Computed values

| crystal | symmetry | system | functional | remark | result |
|---|---|---|---|---|---|
| rhombohedral Hf2N4NbTi | R3m | - | HSE06 | doubtful: it includes the strain energy of another functional's geometry | formation energy -1.58 eV/atom |
| tetragonal GaMgPd(100) surface | I4mm | 8.1 Å slab | PBEsol | - | N(E) within ~0.2 eV of EF 0.352 states/eV per atom |
| tetragonal Ge2IrTi2 | P4/mnc | - | PBEsol | - | N(E) within ~0.4 eV of EF 0.651 states/eV per atom; shear modulus (VRH average) 93.13 GPa; Hill-averaged Young's modulus 237.4 GPa; stiffness matrix element C11 311.9 GPa; stiffness matrix element C12 126.5 GPa; stiffness matrix element C13 126.5 GPa |
| orthorhombic IrPtSi2Zr2(100) surface | Pmn2_1 | 5.8 Å slab | optB88-vdW | - | N(E) within ~0.2 eV of EF 0.844 states/eV per atom |
| IrLaZn | - | film, in (11-20) orientation,, ca. 11 Å thick, outermost iridium exchanged for platinum | HSE06 | - | calculated band gap 0.00 eV |
| AcLaS4 | - | film, in (010) orientation,, thickness: approx. 8 Å, indexing: ordered cell, substitution: Y for outermost Ac | HSE06 | - | electron affinity 2.99 eV |
| CaAg5F8 | I-4 | Cu substituting for Ag (4-fold site), 1 in 10 | HSE06 | doubtful: the cells may be in different spin or electronic states, so their differences needn't come from the stated change | substitution energy -3.08 eV |
| tetragonal CuO2Rb5Te | P4/mmm | - | GW (G0W0 from r2SCAN) | - | energy at which optical absorption first reaches 10 per micrometre 3.804 eV; reflectance R at λ = 589 nm 9.130 %; n(589 nm) 1.866; extinction coefficient at 589 nm 0.000; n(193 nm) 1.751; extinction coefficient at 193 nm 1.150 |
| monoclinic Mg5Sn2 | C2/c | neutral V_Sn, simulation box of 28 atoms | SCAN+rVV10 | - | N(E) within ~0.4 eV of EF 0.369 states/eV per atom |
| orthorhombic Cr2O8TaZr | Cmmm | F_O (next to 2 Cr and 1 Ta), 1 out of 16 | r²SCAN | - | lattice parameter a 6.523 angstrom; b 6.602 angstrom; lattice constant c 6.200 angstrom; average nearest-neighbor distance at the 3-coordinate dopant site 2.157 angstrom; per-atom volume change ΔV/V0 1.333 % |
| rhombohedral BiC2V5Zr6 | R3m | middle dopant–dopant configuration | r²SCAN | - | lattice parameter a 8.715 angstrom; lattice constant c 21.74 angstrom; shortest Bi···Bi pair distance d_min 4.560 angstrom |
| monoclinic Ba2GaMg2 | C2/c | - | SevenNet-0 (machine-learned potential) | without LO-TO splitting | highest Γ-point phonon frequency 171 1/cm |
| hexagonal Ir3LaZn2 | P6/mmm | neutral B_i, 36-site supercell, all Δμ = 0 relative to the elemental phases | PBEsol | - | E_f 0.00 eV |
| W6IrAl | Pm-3 | - | rMGGAC | - | N(E) within ~0.4 eV of EF 0.712 states/eV per atom |
| tetragonal AgBiMg(001) surface | P4/nmm | 13.7 Å slab | EV93 | - | N(E) within ~0.2 eV of EF 0.223 states/eV per atom |
| trigonal Cu4GaPd7(10-10) surface | P-3m1 | 3.7 Å slab | HSE06 | - | calculated band gap 0.00 eV |
| orthorhombic Au3InSn | Pmmn | - | GAM | - | N(E) within ~0.2 eV of EF 0.404 states/eV per atom |
| monoclinic CdPd5 | C2/m | - | HSE06 | - | N(E) within ~0.4 eV of EF 0.876 states/eV per atom |
| orthorhombic Mo4NbTi(100) surface | Cmmm | 8.9 Å slab | r²SCAN | - | WF 4.43 eV |
| CsCdInP2 | C2/m | S substituting for P (3-fold site), 1 in 12 | PBEsol | - | substitution energy -0.77 eV |
| monoclinic CGe3Si2 | Cm | - | MS2 | doubtful: it includes the strain energy of another functional's geometry | formation energy 0.28 eV/atom |
| monoclinic Ge4SiSn3 | Cm | neutral V_Ge (site 8 of 8), 48-site supercell, all Δμ = 0 relative to the elemental phases | PET-OMat-S (machine-learned potential) | doubtful: a label or description may not fit the structure that was computed | E_f 1.64 eV |
| rhombohedral MgSn4Te5(11-20) surface | R-3m | 8.8 Å slab | PET-MAD-S 1.6 (machine-learned potential) | - | surface formation energy 0.20 J/m^2 |
| monoclinic Ge8Si3Sn | Pm | - | HSE06 | - | calculated width of the largest electronic gap close to EF 0.700 eV; calculated energy of the lowest unoccupied state relative to the highest occupied state 0.700 eV |